Q: What does r2SCAN+rVV10 give for the reaction Br* + H* → HBr(g) (recombinative desorption) at the two atoms of one dimer (Ge-Br and Sn-H) on Ge(001) 2×1 surface without co-adsorbates (slab model with a 2.56 nm² lateral cell) (remark: this method missed its lab check on barriers)?
A: The activation energy Ea is 1.41 eV, the reverse reaction barrier relative to the adsorbed product state is 0.03 eV and the overall energy barrier including desorption (largest rise from any state to a later one) is 1.75 eV.

Q: What does RPBE//r2SCAN+rVV10 give for the etch step (*Ge)GeH2F + HCl(g) → *GeH + GeH2ClF(g) (HCl breaking the last Ge-Ge back bond) on (111)-oriented germanium in which every top surface atom carries one H atom (simulation box with 1.25 nm² in-plane area) (remark: r2SCAN+rVV10 missed its lab check on barriers)?
A: The activation barrier relative to the adsorbed reactants is 1.60 eV, the transition-state energy minus the sum of the isolated reactant energies is 1.54 eV and the activation energy of the reverse reaction starting from the adsorbed products is 1.74 eV.

Task: estimate the rev-vdW-DF2 on r2SCAN+rVV10 geometries result for the reaction Si-H + H2S → Si-SH + H2 of one molecule with one Si-H bond in hydrogenated amorphous silicon, with 10% H (modelled as H12Si108) (mean over 3 typical bonds) (remark: barely checked against measurements; a learned potential made the glass; probably about 0.2 eV too low, to judge by coupled cluster on molecules; at some sites it includes the molecule's move from another atom, where it may react more easily).
Answer: reaction barrier measured from the molecule's most stable state beside the bond 1.31 eV

Task: estimate the rev-vdW-DF2//r2SCAN+rVV10 result for the reaction O-Mn(C5H5)* + H2O + H2O → O-Mn(OH)* + CpH + H2O (co-reactant's ligand exchange; following O-H* + MnCp2 → O-Mn(C5H5)* + CpH; the grafted Mn is bonded to one O and one OH of the surface) on α-cristobalite SiO2(101) with 4.9 Q3 silanols (single Si-OH) per nm² (slab model with a 1.63 nm² lateral cell) (remark: r2SCAN+rVV10 missed its lab check on barriers; a higher saddle may lie on the way; a second program differs on some of this step's energies; the reference surface isn't in its lowest form; the reference surface relaxed to a lower form).
Answer: activation barrier relative to the adsorbed state 1.13 eV, ΔE‡ measured from the infinitely separated reactants -0.43 eV, reverse reaction barrier relative to the adsorbed product state 0.61 eV and overall energy barrier including desorption (largest rise from any state to a later one) 1.63 eV

Task: estimate the r2SCAN+rVV10 result for the reaction NH3(g) → NH2* + H* (dissociative adsorption; NH2 goes to the Ga atom and H to the N atom) at two bonded surface atoms (bare Ga and bare N) on clean GaN(10-10) with one Si atom substituted at the nearest same-type surface site not bonded to the reaction site (slab model with a 1.32 nm² lateral cell) (remark: this method missed its lab check on barriers; the adsorbed state is at another site).
Answer: activation barrier relative to the adsorbed state 1.10 eV

Q: What does r2SCAN+rVV10 give for the etch step (*NH)(*O)SiF2 + HF(g) + HF(g) → (*NH)SiF3 + *OH + HF(g) (HF breaking the Si-O back bond, with a second HF as the proton's relay; once the site has reacted with 1 HF) on amorphous Si2N2O surface with 1.7 NH2/nm², 3.4 OH/nm² and 3.4 NH/nm² (at the Si coordinated before reaction to two F (1.58, 1.60 Å), one O (1.62 Å) and one N (1.68 Å), the 1.62 Å bond breaking, 1.18 nm² cell) (remark: this method missed its lab check on barriers; a higher saddle may lie on the way; a proton is already shared or passed in the adsorbed state; its edge-sharing tetrahedra may be unusually reactive; one patch of a glass that a learned potential made; one site of one small amorphous model; the saddle covers only a later part of the step; the surface is metastable, as it has a lower form)?
A: The activation barrier relative to the adsorbed reactants is 1.95 eV.

Task: estimate the HSE06-D3(BJ)//r2SCAN+rVV10 with a CCSD(T) cluster correction result for the etch step (*C)3CH + HF(g) → (*C)2CHF + *CH (HF breaking the C-C back bond) on 1 ML H on diamond(111), i.e. one H atom per top-layer C atom (simulation box with 0.88 nm² in-plane area) (remark: r2SCAN+rVV10 missed its lab check on barriers).
Answer: activation barrier relative to the adsorbed reactants 5.89 eV, transition-state energy minus the sum of the isolated reactant energies 5.81 eV and backward barrier 0.66 eV

Task: estimate the r2SCAN+rVV10 result for the reaction C2H5* → H* + C2H4(g) (β-hydride elimination; the group's β H atom goes to a surface As atom that is three or more bonds from its site) at two bonded surface atoms (In-C2H5 and bare As) on otherwise clean (110)-oriented InAs surface (slab model with a 1.57 nm² lateral cell) (remark: not checked against measurements).
Answer: activation barrier from the start of the path 1.34 eV and reverse reaction barrier relative to the adsorbed product state 0.82 eV